First-principles data

Calculations on Cd3ZnTe4 in P-43m with r²SCAN+rVV10, harmonic yield a one-dimensional root-mean-square displacement of tellurium at 298 K from dispersion-corrected r2SCAN of 0.1251 Å.
Calculations on tetragonal MnFe₂Co₃ in P4/mmm with r²SCAN, harmonic yield a highest r2SCAN phonon frequency of 329 1/cm, a r2SCAN minimum phonon frequency ω_min over cell-doubling modes (< 0 if imaginary) of 84 1/cm, an upper edge divided by lower edge of the lowest-frequency gap in the r2SCAN phonon spectrum (set to 1 without a gap) of 1 and a harmonic ρc_v(298 K) from r2SCAN of 3.219 MJ/(m³·K).
Calculations on the (101) facet of orthorhombic ScNiSi in Pnma (no spin) with DFT-r2SCAN yield a γ_surf of 1.51 J m⁻².
Calculations on Sc6Bi5Te in C2/m with r²SCAN+rVV10 yield a ΔEf of -0.95 eV/atom.
With DFT-r2SCAN, we obtain for the (511) facet of cubic Sm₄RhIn in F-43m a γ_surf of 1.12 J m⁻².
With DFT-r2SCAN, we obtain for triclinic Hf₇SiO₁₆ in P1 a density of 9.46 g/cm³, an energy relative to competing phases of 96 meV per atom and an E_coh per atom of 7.56 eV/atom.
With r²SCAN+rVV10, we obtain for tetragonal AgMg₂GaS₄ in I-42m a ΔEf of -1.13 eV/atom.
Calculations on monoclinic iron(III) selenate in P2₁/c with r²SCAN+U yield a maximum local moment m_max of 4.03 Bohr magnetons, a magnetization of 0.00 T and an energetic preference for ferromagnetism over the lowest-lying alternative ordering of -16 meV per magnetic atom.
Calculations on MgZn2Te3 in Imm2 (temperature: 900, bands: hse06, doping: 20) with Boltzmann transport at a constant relaxation time (r²SCAN's bands fitted to HSE06's, with spin-orbit coupling) yield a constant-relaxation-time thermoelectric power for 10²⁰ electrons/cm³ at 900 K of -151 μV K⁻¹, a conductivity effective mass at an electron concentration of 10²⁰ cm⁻³ and 900 K of 0.26 mₑ, a Fermi surface complexity factor at 900 K for an electron concentration of 10²⁰ cm⁻³ of 2.3, a power factor S²σ at optimal electron doping at 900 K for a relaxation time of 10 fs of 60.9 μW/(cm K²), a (S²σ)_max for electron doping along the highest-PF axis (CRTA, τ = 10 fs, T = 900 K) of 94.1 μW/(cm K²) and an n-type power factor anisotropy at 900 K (best-axis peak over worst-axis value at the same doping) of 2.1.
With r²SCAN+rVV10, we obtain for the (30-1) facet of monoclinic BiSc₃S₆ in P2₁/m a γ_surf of 0.63 J m⁻².
Calculations on hexagonal Sc₅Ge₃ in P6₃/mcm with DFT-PBEsol yield a phonon-limited resistivity along the most conductive direction at 300 K of 84.56 μΩ cm, a ratio of the largest to the smallest principal resistivity of 1.04, a Ziman resistivity ρe-ph at T = 77 K of 12.10 μΩ cm, a temperature coefficient of the phonon-limited resistivity at 300 K of 0.371 % per K, a Drude transport lifetime τtr at T = 300 K of 19.3 fs and a Drude plasma frequency ωp from PBEsol of 1.72 eV.
With DFT-r2SCAN, we obtain for tetragonal Sc₂Mg₂Rh in I4/mmm a ΔEf of -0.45 eV/atom.
Calculations on Cs3MnBr5 in I4/mcm with DFT-r2SCAN yield a density of 3.91 g/cm³, an energy relative to competing phases of -5 meV per atom and an E_coh per atom of 3.14 eV/atom. Experiment gives Cs3MnBr5 (I4/mcm) a density of 3.95 g/cm³ (Cs3CoCl5 type, X-ray density, X-ray powder diffraction).
Calculations on monoclinic dicalcium uranate in P2₁/c with DFT-r2SCAN yield a density of 5.67 g/cm³, an energy relative to competing phases of 26 meV per atom and an E_coh per atom of 6.40 eV/atom. Measurements on it find a density of 5.55 g/cm³ (294.65 K).
With PBEsol+DMFT at 600 K with no U on the anions, we obtain for Mn3O4 in I41/amd a photon energy at α = 5 × 10⁴ cm⁻¹ for an insulator in DMFT of 2.7 eV, an optical absorption coefficient α at λ = 633 nm (DMFT) of 3.3 per μm, a DMFT reflectance at 633 nm of 15 %, a paramagnetic band gap in the DMFT optical calculation of 1.6 eV and a DMFT solar absorptance of a 200 nm film of 30.9 %.
With DFT-r2SCAN, we obtain for ABW-type RbAlSiO₄ an electronic contribution to the dielectric constant from r2SCAN of 2.39.
With r²SCAN+rVV10, we obtain for monoclinic Ge₃TeSe₂ in C2/m a density of 5.46 g/cm³, an energy relative to competing phases of 9 meV per atom and an E_coh per atom of 3.52 eV/atom.
With DFT-HSE06, we obtain for tetragonal Zn₅Se₄S in I-4 a cell volume per atom of 22.5 Å³/atom.
Calculations on monoclinic Na₄Cu₃FeO₈ in C2/m with r²SCAN+U yield a ΔEf of -1.28 eV/atom.
Calculations on tetragonal Zn₃BeS₄ in I-42m with DFT-HSE06 yield a theoretical smallest direct gap of 4.01 eV.
Calculations on Ge5Te6 in R-3m with r²SCAN+rVV10 yield a Λ at κ_cum/κL = 0.5 (r2SCAN phonon BTE, 300 K) of 10.5 nm and a relative weight of four-phonon processes in the scattering of heat-conducting phonons at 300 K (r2SCAN Boltzmann transport) of 12.3 %.
With DFT-r2SCAN, we obtain for La2Zn2O5 in Pnma a modulus of elasticity in shear of 43 GPa and an E-modulus of 116 GPa.
With DFT-r2SCAN, we obtain for cubic ScTi₃N₄ in Pm-3m a ρph(300 K) along the best-conducting direction (r2SCAN, SOC-corrected where applicable) of 18.78 μΩ cm.
Calculations on orthorhombic K₂SrCdP₂ in Pmc2₁ with DFT-r2SCAN yield a bulk modulus B0 of 32 GPa.
With Meep, on r²SCAN, we obtain for tetragonal GdNiGa₃ in I4mm an extinction ratio of the wire grid at 193 nm of 15.0 dB and a WGP transmittance at 193 nm of 31 %.
With r²SCAN+rVV10, we obtain for La3CuSnSe7 in P63 a lattice thermal conductivity along the a axis at 300 K from the Boltzmann transport equation with r2SCAN of 1.18 W/mK, a b-axis κl at T = 300 K obtained by solving the BTE with the r²SCAN functional of 1.18 W/mK, a κL along c at 300 K (r2SCAN-BTE) of 1.34 W/mK, a Λ at κ_cum/κL = 0.5 (r2SCAN phonon BTE, 300 K) of 43.2 nm, a directionally averaged lattice thermal conductivity κl at 300 K for a monoisotopic composition (Peierls–Boltzmann equation, r2SCAN) of 1.25 W/mK and a relative weight of four-phonon processes in the scattering of heat-conducting phonons at 300 K (r2SCAN Boltzmann transport) of 5.5 %.
Calculations on tetragonal Ba₂LaPt in P4/nmm with r²SCAN+rVV10 yield a cell volume per atom of 44.9 Å³/atom.
Calculations on Gd₃Al₅O₁₂ garnet with DFT-HSE06 yield a theoretical smallest direct gap of 5.99 eV. When it is measured, the optical gap is 5.87 eV (garnet, UV/vis absorption).
Calculations on LaRh6Si4 in P-6m2 with phonons alone in PBEsol, at 300 K yield an electronic mean free path ℓ at T = 300 K of 10.3 nm.
Calculations on monoclinic Ag₂B₂Te₃Se in C2 with DFT-r2SCAN yield a lattice thermal conductivity along the a axis at 300 K from the Boltzmann transport equation with r2SCAN of 0.70 W/mK, a b-axis κl at T = 300 K obtained by solving the BTE with the r²SCAN functional of 0.84 W/mK, a κL along c at 300 K (r2SCAN-BTE) of 0.80 W/mK, a Λ at κ_cum/κL = 0.5 (r2SCAN phonon BTE, 300 K) of 4.3 nm, a directionally averaged lattice thermal conductivity κl at 300 K for a monoisotopic composition (Peierls–Boltzmann equation, r2SCAN) of 0.78 W/mK and a relative weight of four-phonon processes in the scattering of heat-conducting phonons at 300 K (r2SCAN Boltzmann transport) of 26.2 %.
With DFT-r2SCAN, we obtain for Mg3UN4 in I4/mmm a theoretical electronic band gap of 1.28 eV.
Calculations on the (01-13) facet of trigonal AcHf₂N₃ in P-3m1 with DFT-r2SCAN yield a γ_surf of 1.18 J m⁻².